1. Rb4SnS4 (space group P-43n): r2SCAN+rVV10 bandgap pressure coefficient α<sub>P</sub> 132 meV/GPa, theoretical change in band gap per unit volumetric strain -3.01 eV, theoretical rate of change of the minimum vertical gap with the natural logarithm of volume -3.01 eV, bulk modulus B 22.8 GPa